| Compound | Symmetry | System | Functional | Remark | Result |
|---|---|---|---|---|---|
| tetragonal (P42/nmc) phase of ZrO₂ with cation-site Sc on 3.12% of cation sites and anion-site Cl on 1.56% of anion sites | - | unstressed, disorder represented by a single Zr₃₁ScO₆₃Cl quasirandom cell | r²SCAN | the same calculation in r2SCAN+rVV10 missed its lab check; the tetragonal cell is distorted, and is tetragonal only on average; functionals disagree widely; the atoms moved further after the cell was relaxed, which leaves some stress | direction-averaged clamped-strain static permittivity 35.8; lowest eigenvalue of the clamped static dielectric tensor 18.1; intermediate principal low-frequency dielectric constant at constant strain, ionic plus electronic 44.3; greatest principal value of the static relative permittivity tensor at zero strain change 45.1 |
| aqueous-phase oxidation of GeF₃-H at the Ge-H bond by the HO₂⁻ anion | - | stepwise oxidative pathway, 1 M etchant, 3 added explicit waters | r²SCAN-D4/SMD//B3LYP-D4 | this method missed its lab check | Gibbs free energy of association of the separated reactants into the reactant complex at 25 °C 29.4 kJ mol⁻¹; ΔG(INT1, adduct) at 25 °C relative to separated reactants -10.0 kJ mol⁻¹; G(TS2, 4 H transfers) − G(separated reactants) at 25 °C -12.8 kJ mol⁻¹; second-intermediate free energy referenced to the free reactants (adduct, 25 °C) -68.4 kJ mol⁻¹; ΔG(TS3, Ge–O formation) vs. separated reactants at 25 °C -55.6 kJ mol⁻¹; Gibbs free energy of the third intermediate (adduct) relative to the separated reactants at 25 °C -61.0 kJ mol⁻¹ |
| beta-silicon nitride | No. 176 | Hf–Mg complex (Hf_{Si}–Mg_{Si}), charge -2, C1 but nearly Cs symmetry, local vibrational mode: the 3rd highest of 4, mostly of atoms other than the defect's Mg | r²SCAN | may lie within the host's longitudinal optical band | isotopic shift in harmonic frequency on replacing ¹⁴N with ¹⁵N at a site 1.93 Å from the defect's Mg -24.1 1/cm |
| adsorbate-free (111) surface of CoSi₂ with Si/Co/Si as its top three atomic layers | - | Si atom (in C8H21N2Si; bonded to H and 2 N, and to Co of the surface) of reacted SiH2(NHtBu)2 (split into C8H21N2Si (on Co and Si) and H (on Co and Si)), areal coverage of 0.91 per square nanometer | PBEsol ΔSCF on r²SCAN+rVV10 geometries | its lab check passed, but had no case like this; other products may be lower | Si 2p3/2 core-level binding energy (CLBE, Fermi-level reference, aligned to one measured peak) 100.34 eV; XPS chemical shift of Si 2p3/2 from the substrate component 0.77 eV |
| Al (aluminum) | No. 225 | (111) cleavage through a layer of substitutional Cu on Al sites, 3.63 Cu atoms/nm² (1 per 4 primitive surface cells), charge-neutral supercell, cleaved between atomic layers 2.30 Å apart | r²SCAN+rVV10 on r²SCAN geometries | the same calculation in r2SCAN missed its lab check | relaxed ΔW_sep per Cu atom (bulk-to-surface E_seg, negative if embrittling) 0.08 eV; relative change in relaxed cleavage energy compared with the pristine crystal 2.1 % |
| Y₃Ni₆Al₂ intermetallic | No. 229 | r2SCAN-relaxed structure | HSE | - | ballistic conductance per unit area across the (001) plane 0.273 ×10¹⁵ S/m²; ballistic conductance per unit area across the (110) plane 0.277 ×10¹⁵ S/m²; ballistic conductance per unit area across the (111) plane 0.277 ×10¹⁵ S/m² |
| reaction Ti(C6H6)* → Ti* + C6H6* on Al-terminated γ-TiAl(110) | - | - | r²SCAN+rVV10//rev-vdW-DF2 | the same calculation in rev-vdW-DF2 missed its lab check; the energy of spin polarization is rev-vdW-DF2's; may be too high, as its change with spin is borrowed; the slab's lower magnetic state isn't used | reaction barrier measured from the adsorbed reactant 2.61 eV |
| methyl-terminated amorphous SiO₂ with residual OH (2.8 Si-CH₃ and 1.4 OH per nm²), a model of SiOCH | - | (benzene)(1,3-cyclohexadiene)ruthenium adsorbed on a full inhibitor layer of (dimethylamino)trimethylsilane (bound by SiMe3(NMe2) + H* → SiC3H9* + C2H7N; 0.7 per nm²), at a gas pressure of 10 Pa, in a 1.45 nm² simulation cell | transition-state theory on r²SCAN+rVV10 | not checked against measurements; one patch of a glass that a learned potential made; the slab may have a lower form; with estimated vibrations | log10 θeq of the intact molecule at 250 °C, neglecting reactions -8.8 |
| InGaZnO₄ (amorphous, low density, 5.24 g/cm³) | - | Zn atom (bonded to 4 O at 1.88 to 2.17 Å), non-defective cell, melt-quench realization 7 | r²SCAN with semicore states | such values missed their lab check; a learned potential made the glass | QCC C_Q for Zn-67 -24.5 MHz |
| bare Ru(0001) | - | reaction [C2H5S]* + HfCp(NMe2)3 → NMe2* + [C2H5S]Hf(C5H5)(NMe2)2 (HfCp(NMe2)3 = (cyclopentadienyl)tris(dimethylamido)hafnium) at a full inhibitor layer of ethanethiol (bound by EtSH → C2H5S* + ½ H2; 6.3 per nm²), 1.57 nm² cell, gas at 10 Pa | transition-state theory on rev-vdW-DF2//r²SCAN+rVV10 | not checked against measurements; a structure isn't fully relaxed; an inhibitor lifts off the surface, over an unknown barrier; from a constrained structure, not a true saddle; with estimated vibrations | log10 of the forward rate constant from the adsorbed state (s⁻¹) at 250 °C -43.4 |
| HfO₂:Sr (9.38 cat%) in the monoclinic P21/c phase with compensating V_O on 4.69% of sites | - | unstressed, disorder represented by a single Hf₂₉Sr₃O₆₁ quasirandom cell | r²SCAN | not checked against measurements | computed bandgap energy (counting any defect levels) 4.15 eV |
| amino-functionalized (001) facet of monoclinic-phase HfO₂, carrying 3.8 NH₂ bridges and 3.8 OH bridges per nm² | - | C atom (bonded to H and 2 C; one of 5 alike) of intact adsorbed aniline, areal coverage of 0.95 per square nanometer | r²SCAN ΔSCF on r²SCAN+rVV10 geometries | not checked against measurements; the surface is metastable, as it has a lower form | core-level C 1s binding-energy shift (relative to C bonded to H and 2 C in gaseous aniline, 1.39 and 1.40 Å from its heavy neighbours) -0.42 eV; initial-state part of the C 1s shift (relative to C bonded to H and 2 C in gaseous aniline, 1.39 and 1.40 Å from its heavy neighbours) 0.60 eV; final-state (screening) part of the C 1s shift (relative to C bonded to H and 2 C in gaseous aniline, 1.39 and 1.40 Å from its heavy neighbours) -1.02 eV |
| gas-phase ligand exchange IrCp(CO)2 + Al(CH3)3 → Ir(CH3)(CO)2 + Al(CH3)2Cp | - | - | PBE0-D3(BJ)//ωB97X-D3(BJ) | not checked against measurements; one step's saddle wasn't found in DFT | relative enthalpy ΔH of the singlet TS in step 1 of 2 at 298 K (separated reactants as zero) 96.3 kJ mol⁻¹ |
| the gas-phase reaction SiCl3(O2CH) → SiHCl3 + CO2 | - | - | CCSD(T)//PBE0-D3(BJ) | not checked against measurements | reaction enthalpy at 298 K 60.6 kJ mol⁻¹ |
| gaseous Ge(SiMe3)Cl3 | - | name: trichloro(trimethylsilyl)germane | PBE0-D3(BJ)//ωB97X-D3(BJ) | not checked against measurements | IE_ad 8.96 eV; adiabatic EA 1.21 eV; anion VDE 3.02 eV |
| Re(0001) with 1.0 F/nm² on the terrace | - | etch step *Re + *F → ReF(g) (the Re is an adatom, and takes F from the terrace), 1.05 nm² slab cell | r²SCAN+rVV10 | - | ZPE(TS) − ZPE(IS) -0.01 eV |
| aqueous reaction SiF₃-NHSiH₃ + NH₂O⁻ (Si–N scission, SiN_x cluster model) | - | 3 additional explicit waters, etchant concentration 1 mol/L, associative mechanism, alternative to the lowest-energy path located | LC-ωPBE-D3(BJ)/SMD//B3LYP-D4 | this method missed its lab check; rough, as a constrained structure stands in for a saddle; ωB97M-V's Si-N barriers are far below those from measured etch rates | ΔG‡(25 °C, largest rise from reactants or any earlier minimum) 40.5 kJ mol⁻¹ |
| 4H-silicon carbide | No. 186 | substitutional Re on the Si site (Re_{Si}), at the k site of Si, total magnetic moment 1 μ_B for q = +2 and 2 μ_B for q = +1 | r²SCAN | one charge would lose its carrier to a band; such barriers missed their lab check, and real ones can be far lower | classical h⁺ capture barrier (CCD curve crossing, q_initial = +1) 0.10 eV; Marcus barrier for hole capture in charge state +1 0.10 eV |
| Ru(0001) (clean) vs. a-Ta₂O₅ (4.7 OH nm⁻²) | - | initial uptake of bis(ethylcyclopentadienyl)ruthenium after the inhibitor butylphosphonic acid (100 Pa; a layer with a one-molecule gap in each cell wherever it stays), P_prec = 10 Pa | transition-state theory on optB88-vdW//r²SCAN+rVV10 (no better than guessing on published processes) | r2SCAN+rVV10 missed its lab check on sticking probabilities; first steps on ideal surfaces, not a film's selectivity; one patch of a glass that a learned potential made; the slab has a lower form; this approach missed its lab check on selectivity; uptake on Ru(0001) is rough; uptake on Ta2O5 is rough | decadic logarithm of the uptake rate ratio r(Ru(0001))/r(Ta₂O₅) at 150 °C 0.5; decadic logarithm of the uptake rate ratio r(Ru(0001))/r(Ta₂O₅) at 250 °C -0.6 |
| reaction Ta(CH₂)* → Ta* + CH₂* on Al-terminated Al₃Ta(110) | - | - | optB88-vdW//rev-vdW-DF2 | the same calculation in rev-vdW-DF2 missed its lab check; the saddle has no imaginary mode on a rigid slab | reaction barrier measured from the adsorbed reactant 1.51 eV |
| gas-phase dissociative electron attachment e⁻ + Ti(NEtMe)3 → Ti(NEtMe)2 + NEtMe⁻ | - | - | PBE0-D3(BJ)//ωB97X-D3(BJ) | not checked against measurements | 0 K thermochemical threshold energy 2.88 eV |
| reaction Ta(N(CH3)2)5* → Ta(N(CH3)2)4* + N(CH3)2* on N-terminated ε-TaN(10-11) | - | - | optB88-vdW//rev-vdW-DF2 | the same calculation in rev-vdW-DF2 missed its lab check; no saddle, as the path falls straight to the products | top of the proposed energy profile, referenced to the adsorbed reactant 0.01 eV; apparent barrier along the proposed path, referenced to the gas-phase reactant -2.82 eV |
| cerium-doped ZrO₂ in the polar Pca2_1 phase, Ce on 6.25% of cation sites | - | coherent with the (111) plane of the polar phase at -3% biaxial strain, in its own most stable orientation, one SQS supercell (Zr₃₀Ce₂O₆₄) | r²SCAN | not checked against measurements | shortest edge length of the pseudo-cubic unit cell 5.062 angstrom; bpc (apc ≤ bpc ≤ cpc) 5.085 angstrom; longest pseudocubic lattice constant 5.230 angstrom |
| Nb-doped m-Hf₀.₅Zr₀.₅O₂ (space group P21/c), 12.5% Nb and 3.12% charge-compensating vacancies on the cation sites | - | unstressed, disorder represented by a single Zr₁₄Hf₁₃Nb₄O₆₄ quasirandom cell | r²SCAN | not checked against measurements | mean optical dielectric constant 4.85 |
| sinoite (disilicon dinitride oxide) | - | substitutional Zn on the Si site (Zn_{Si}) | DD-RSH-CAM | the carriers may be the host's own; a charge may not be stable | maximum stable charge state 4 e |
| an extra La atom in hydrogenated amorphous silicon nitride (SiN:H) with 20% H | - | Fermi level at mid-gap | PBEsol on r²SCAN geometries | not checked against measurements; the glass is a bond-switching model; the guest binds to a flaw of the glass in some cells; this method may prefer other sites | preferred charge state 1 e |
| first transition state in the aqueous cleavage of the Si-O bond of Si(OCH3)2(CH2OC(O)(CH2CH2CH3))-OCH3 by acid hydrolysis with H3O⁺ | - | 3 further explicit waters, etchant at 1 mol/L, associative path; at this point: Si-O forms and H transfer | ωB97M-V/SMD//B3LYP-D4 | - | Wiberg index of the scissile Si–O bond to the leaving group 0.76; partial charge on the central Si from IAO population analysis 1.75 e; IAO charge q(O) of the leaving atom -0.75 e; WBI(Si–O, forming) 0.19 |
| Cl at the coincidence interface between Cu(111) and bcc Ta(110) | - | Γ = 1/0.78 atoms/nm², 14:10 interface supercell, twisted by 10.2°, Ta lattice strained 3.1% and -2.7% | GGA-PBEsol | the same calculation in r2SCAN missed its lab check; an idealized interface, with no sites tried inside the Ta; the conductor would break within itself first | Rice-Wang ΔW_sep per solute, solute retained on the cleaved Cu surface (< 0 embrittling) -2.55 eV |
| amorphous In-Ga-Zn-O (In:Ga:Zn = 2:1:2) | - | O atom (bonded to 2 In and 2 Ga; 2.72 Å from the defect) at an O vacancy holding one H (charge -1; as H on metal; the missing O was bonded to 1 In, 1 Ga and 2 Zn; nearest metals Ga at 1.5 Å, In at 1.9 Å, Zn at 2.2 Å, In at 3.0 Å and In at 3.6 Å) | r²SCAN | not checked against measurements; a learned potential made the glass; metals trap two of the electrons, and in HSE06 such forms are almost never as stable as charge +1; without the cell's charged background, about 0.2 eV higher per unit of positive charge; with the core hole its sign may differ | ΔEB(O 1s, initial state) with respect to the pristine-film O average 0.13 eV; O 1s binding energy shift in the initial-state approximation, relative to the same atom without the defect 0.04 eV |
| β-ZrF₄(-111) surface | - | reaction ZrCl4* → Zr vacancy + ZrCl4(g) at a top Zr atom (originally bonded to 6 F), 1.80 nm² slab cell | HSE06-D3(BJ)//r²SCAN+rVV10 | not checked against measurements; a state may be metastable | E_des of the etch product 1.35 eV |
| SrAu₅ intermetallic | No. 191 | - | r²SCAN | not checked against measurements | squared Drude plasma frequency (ħω_p)² along a 25.8 eV²; ħ²ω_p² (Drude, E ∥ c) 64.8 eV² |
| the reaction Sc(N(CH3)2)* → Sc* + N(CH3)2* on Al/Sc-terminated Al3Sc(111) | - | - | optB88-vdW//rev-vdW-DF2 | this method puts whole depositions too far uphill | surface reaction energy ΔE, each adsorbate in its own cell 0.91 eV |